Simulation summary

- AlN(10-10) with NH2 and H coadsorbed one per site on all first-layer Al and N atoms respectively, band of the antisymmetric N-H stretch of weakly hydrogen-bonded NH2 bonded to Al (2 modes per cell) at the reacting site before the step N-H* + SiMe3(NMe2) → N-SiMe3* + HNMe2, slab model with a cell area of 0.9 nm²: r2SCAN+rVV10 mean length of the stretching bonds 1.013 Å, Cartesian force constant between the bond's two atoms (along the bond) 41.3 eV/Å²
- ZrO2 with the monoclinic P21/c structure, Lu acceptors on 6.25% of the cation sublattice, O-site vacancies (1.56%) providing charge compensation, +2% biaxial strain relative to the polar phase's (001) plane, lowest-energy orientation for this phase, one Zr30Lu2O63 SQS cell: GGA-PBEsol (remark: not checked against measurements) shortest edge of the pseudocubic cell 5.161 Å, middle edge of the pseudocubic cell 5.162 Å, longest edge of the pseudocubic cell 5.366 Å
- a-InGaZnO4 (cooled at 3 K/ps) with interstitial O, local structure when q = 0: peroxide unit, O–Ga/O–In = 1.92/2.22 Å for one O and 1.94/2.14 Å for the other, EC − EF = 0, energy referred to ½O2: r2SCAN meta-GGA (remark: a learned potential made the glass; not checked against measurements, and a related check on crystals missed; one site in one model) formation energy (charge 0) 0.71 eV, formation energy (charge -2) -0.26 eV
- bare copper(111), dichlorobis(cyclopentadienyl)hafnium adsorbed on a full inhibitor layer of aniline (bound by aniline → C6H6N* + ½ H2; 5.4 per nm²), surface cell area 1.48 nm², p = 10 Pa: transition-state theory on optB88-vdW//r2SCAN+rVV10 (remark: not checked against measurements; with estimated vibrations) log10 of the equilibrium fractional coverage by the intact molecule, ignoring reactions (250 °C) -8.8
- a-In-Zn-O (cation ratio In:Zn = 1:2), Zn atom (bonded to 4 O; 3.60 Å from the defect) (the lower in coupling of 2 such) at an O vacancy holding one H (charge -1; as H on metal; the missing O was bonded to 1 In and 3 Zn; nearest metals In at 1.9 Å, Zn at 1.9 Å, Zn at 2.3 Å, Zn at 2.4 Å and Zn at 3.6 Å): LAK on r2SCAN geometries (remark: such values missed their lab check; a learned potential made the glass; it may ionize in a larger cell; metals trap two of the electrons, and in HSE06 such forms are almost never as stable as charge +1) quadrupole coupling C_Q of ⁶⁷Zn 23.0 MHz
- aqueous Si–O hydrolysis (cluster: SiF3-OSiH3, model for: SiO2, reagent: H2O, assisting species: HF), 3 extra explicit H2O, [etchant] = 1 M, associative pathway: PBE0-D3(BJ)/SMD//B3LYP-D4 (remark: this method missed its lab check; in ωB97M-V/SMD it lies below a neighboring minimum, so is no barrier from that side) Gibbs energy of the third transition state relative to the separated reactants (2 H transfers, 25 °C) 30.9 kJ/mol
- AbA BcB-stacked WSe2 bilayer at 0° twist, out-of-plane pressure of 0.5 GPa, stacking labeled bottom to top, anions in uppercase: optB86b-vdW (remark: not checked against measurements) electrostatic potential step (vacuum above minus below) -57.8 mV, interlayer shear mode of rigid layers 16.0 cm-1, interlayer breathing mode of rigid layers 27.7 cm-1, splitting of the top two valence bands at K 67 meV, mean electrostatic potential at the upper layer's atoms minus the lower's -55.7 mV
- gas-phase dissociation Si(iBu)F2⁺ → Si(iBu)F + F⁺: ωB97M-V//ωB97X-D3(BJ) (remark: not checked against measurements) dissociation energy at 0 K 15.56 eV